r2SCAN meta-GGA predicts that F on O's site in alpha-quartz SiO2 [P3221] (charge +1, C1 symmetry, atom: the defect's F, with 2 Si as neighbours) has a ∠(Si–F–Si) of 145 deg.
r2SCAN+rVV10//rev-vdW-DF2 predicts that cyclic C(C(CH)(CH3))CCHC(CH3)(O)CHCH adsorbed on Ru(10-11) (remark: the same calculation in rev-vdW-DF2 missed its lab check) has an energy of formation from CH4(g), H2O(g) and H2(g) of 8.14 eV.
r2SCAN+rVV10 predicts that ZnMe2 adsorbed on bare amorphous InGaZnO4 (coverage 0.86 per nm², intact) (remark: one small patch, and a learned potential made the glass; at best metastable, as a reacted form is lower in r2SCAN+rVV10) has an adsorbate net charge from Bader analysis of 0.17 e and a vacuum level shift ΔE_vac due to adsorption of -0.54 eV.
r2SCAN meta-GGA predicts that an O atom (bonded to 1 In and 2 Ga; 2.15 Å from the defect) at interstitial H (charge -1; as a hydroxyl; nearest metals Ga at 2.4 Å, Ga at 2.4 Å, Ga at 2.5 Å, In at 2.7 Å and In at 2.9 Å) in amorphous 1:4:1 indium-gallium-zinc oxide (remark: such values missed their lab check; a learned potential made the glass; metals trap two of the electrons, and in HSE06 such forms are almost never as stable as charge +1; includes a lasting rearrangement of the glass) has a C_Q(¹⁷O) of 6.14 MHz and an EFG asymmetry parameter η of 0.45.
r2SCAN+rVV10//rev-vdW-DF2 gives CH3CH2CH(ads) → CH3CH2C(ads) + H(ads) on the Rh(211) surface (remark: the same calculation in rev-vdW-DF2 missed its lab check; the slab's lower magnetic state isn't used) an activation barrier relative to the adsorbed reactant of 0.16 eV.
transition-state theory on optB88-vdW//r2SCAN+rVV10 predicts that the reaction SiPh(OMe)3 → C9H13O3Si* + H* (by C-H scission, with the H going to the surface's N; SiPh(OMe)3 = trimethoxy(phenyl)silane) on bare TiN(100) surface (surface cell area 1.16 nm², p = 10 Pa) (remark: r2SCAN+rVV10 missed its lab check on sticking probabilities; crowded by its periodic images; with estimated vibrations) has a decadic logarithm of the rate coefficient in s⁻¹ for reaction out of the adsorbed state at 250 °C of 0.9.
rev-vdW-DF2//r2SCAN+rVV10 gives the reaction HfCp2Cl2 → HfC10H8Cl* + H* + H* + Cl* (in which further bonds part too; HfCp2Cl2 = dichlorobis(cyclopentadienyl)hafnium) on clean W(110) surface (1.13 nm² periodic slab model) (remark: r2SCAN+rVV10 missed its lab check on barriers; other bonds change too; the saddle covers only part of the step; the saddle may be that of another motion) a ΔE_TS (vs. separated reactants) of -1.87 eV and a largest barrier from a minimum on the path itself of 2.26 eV.
TASK on r2SCAN geometries predicts that SnO2 (space group P42/mnm) with 2.08% of the Sn atoms replaced by Ta (5.7×10²⁰ cm⁻³) (periodic charge-neutral doping, pristine r2SCAN lattice constants, SOC not included) (remark: the same calculation in HSE06 missed its lab check) has a theoretical ΔE_g on doping (host-like band edges) of 0.047 eV.
a collision-limit estimate on PBE0-D3(BJ) predicts that the gas-phase reaction ScF → Sc + F (remark: not checked against measurements; a ground state's spin is unsure) has a log10 of the upper-bound first-order rate constant (s⁻¹) in the high-pressure limit at 200 °C of -50.0, a log10 of the upper-bound first-order rate constant (s⁻¹) in the high-pressure limit at 300 °C of -38.5 and a log10 of the upper-bound first-order rate constant (s⁻¹) in the high-pressure limit at 400 °C of -30.4.
r2SCAN+rVV10 gives Br-covered Cu(111) at a coverage of 9.1 Br atoms/nm², starting from the clean surface (in-plane supercell area: 0.66 nm2) (remark: a rebuilt layer, which a real surface needn't reach; from a provisional projection) an avg. ICOHP (Cu–Cu back bonds, intact), before modification, surface Cu binding 1 added Br of -0.85 eV and a final-state average ICOHP of the unbroken back bonds to Cu of surface Cu atoms having 1 added Br neighbours of -0.82 eV.
HSE06//r2SCAN+rVV10 predicts that an initially uncovered monoclinic-phase HfO2 (-111) facet following adsorption of 10.7 HCl per square nanometre (in-plane supercell area: 1.31 nm2) (remark: a rebuilt layer, which a real surface needn't reach) has a vacuum level offset between the modified and unmodified surfaces (modified minus unmodified), referenced to the bulk-like region of the slab of 2.14 eV.
r2SCAN+rVV10//rev-vdW-DF2 predicts that atomic H adsorbed on Mo(110) precovered with 1.7 C6H6 per nm² (1.75 nm² cell) (remark: the same calculation in rev-vdW-DF2 missed its lab check on clean surfaces; the clean surface's cell may differ in width) has an adsorption energy relative to that on the clean surface (positive = destabilized) of -0.01 eV.
ωB97M-V//PBE0-D3(BJ) gives the gas-phase reaction Hf(nBu)(NMe2)3 → HfH(NMe2)3 + C4H8 (C4H8: 1-butene) (remark: not checked against measurements) an enthalpy of activation, ΔH‡, at T = 298 K for one step of 129.6 kJ/mol, a G_TS − G_reactants at 298 K and 1 bar, single step of 134 kJ/mol, a G_TS − G_reactants at 500 K and 1 bar, single step of 136 kJ/mol and a G_TS − G_reactants at 700 K and 1 bar, single step of 138 kJ/mol.
r2SCAN meta-GGA gives polar o-phase ZrO2 (Pca2_1) doped with Ca on 3.12% of cation sites, with 1.56% of the O sites vacant for charge compensation and a further 1.56% vacant uncompensated (zero pressure, one Zr31CaO62 SQS) (remark: not checked against measurements) an arithmetic mean of the Voigt and Reuss bulk moduli of 200 GPa and a shear modulus (Voigt–Reuss–Hill average) of 97 GPa.
r2SCAN meta-GGA gives an O atom (bonded to 1 In and 3 Zn; 3.03 Å from the defect) at an O vacancy holding one H (charge -1; as H on metal; the missing O was bonded to 2 In and 2 Zn; nearest metals Zn at 2.0 Å, Zn at 2.1 Å, In at 2.1 Å, In at 2.3 Å and In at 3.7 Å) in amorphous 5:1:6 indium-gallium-zinc oxide (remark: not checked against measurements; a learned potential made the glass; metals trap two of the electrons, and in HSE06 such forms are almost never as stable as charge +1; includes a lasting rearrangement of the glass; without the cell's charged background, about 0.2 eV higher per unit of positive charge; with the core hole its sign may differ) a ΔE_B(O 1s, initial state) with respect to the pristine-film O average of 0.39 eV and an initial-state O 1s core-level binding energy shift relative to the same atom in the defect-free structure of 0.12 eV.
RPBE//r2SCAN+rVV10 predicts that β-Si3N4(0001) with 6.0 NH2 and 6.0 NH per nm², after Cl-for-NH2 exchange at 2.0 per nm² (in-plane supercell area: 1.50 nm2) has a vacuum level offset between the modified and unmodified surfaces (modified minus unmodified), referenced to the bulk-like region of the slab of 0.81 eV.
ωB97M-V//ωB97X-D3(BJ) predicts that the gas-phase ion-pair formation e⁻ + CCl2I → CClI⁺ + Cl⁻ + e⁻ (remark: not checked against measurements) has an E_th (thermochemical, 0 K) of 8.04 eV.
r2SCAN+rVV10 predicts that one HCl molecule in vitreous Si4O5N2 (static, min.-energy site, 1 cell, d(center–nearest atom) = 2.81 Å in pristine glass, min. contact d(H···O) = 1.69 Å) (remark: a learned potential made the glass; for the intact gas, which may also react with the glass) has a highest harmonic normal-mode frequency of the gas species with the glass network fixed of 2550 cm^-1, a rigid-host harmonic frequency ω of guest mode 2 (in descending order of frequency) of 580 cm^-1, a harmonic vibrational frequency of the guest's 3rd highest mode with the glass atoms frozen of 430 cm^-1, a 4th highest harmonic frequency of the guest (host atoms fixed) of 170 cm^-1, a 5th highest harmonic frequency of the guest (host atoms fixed) of 120 cm^-1 and a 6th highest harmonic frequency of the guest (host atoms fixed) of 80 cm^-1.
r2SCAN meta-GGA predicts that a Ge dangling bond (backed by three O) with added H near the interface of nitrided GeO2 on Ge(001) (5.1 Å from interface 1 on the amorphous GeO2 side) (remark: one site in one model; the defect moves or rebonds away from this site; a lower structure may be missing; not checked against measurements) has a H detachment energy to a free atom (electron chemical potential at the Ge valence band top, positive if bound) of 3.45 eV and a binding energy referenced to a single H atom in vacuum (Fermi level midway between the Ge VBM and CBM, positive for exothermic binding) of 3.58 eV.
PBE0-D3(BJ)/SMD//B3LYP-D4 gives aqueous-phase Ge–H bond breaking by the OH⁻ ion in Ge(GeH3)2(OH)-H (a molecular model of germanium) (extra explicit waters: 3, etchant: 1 M, mechanism: associative, path: alternative to the lowest found) (remark: this method missed its lab check; ωB97M-V's barriers for Ge and SiGe are far above those from measured etch rates) a Gibbs free energy of activation ΔG‡ at 25 °C for the greatest climb from the reactants or any previously reached minimum of 103.2 kJ/mol.
r2SCAN meta-GGA gives the (02-21) twin boundary in corundum Al2O3 a radius of the largest sphere that contains no nucleus of 2.16 angstrom.
RPBE on rescaled PBEsol geometries gives the close-packed ledge of type A, with a fourfold microfacet, on (111)-oriented surfaces of Ir [Fm-3m, No. 225] (unreconstructed, monatomic step, from vicinal (335), terrace width 8.6 Å) (remark: the same calculation in r2SCAN+rVV10 missed its lab check) a formation energy per step-edge period of 590 meV and a ledge energy per unit length of 214.6 meV/Å.
PBE0-D3(BJ)//ωB97X-D3(BJ) gives the electron-induced loss of a singly charged hydrogen cation from gas-phase ZnHBr leaving neutral ZnBr and 2 free electrons (remark: not checked against measurements) an E_th (thermochemical, 0 K) of 16.82 eV.
transition-state theory on HSE06-D3(BJ)//r2SCAN+rVV10 gives aniline adsorbed on H-terminated Si(110) (one H per top-layer Si atom) (1.25 nm² periodic slab model) (remark: not checked against measurements) an activation energy of non-dissociative desorption at 250 °C (Arrhenius) of 0.47 eV, a log10 of the rate coefficient for molecular desorption in s⁻¹ at 150 °C of 10.9, a log10 of the rate coefficient for molecular desorption in s⁻¹ at 250 °C of 12.0 and a log10 of the rate coefficient for molecular desorption in s⁻¹ at 350 °C of 12.7.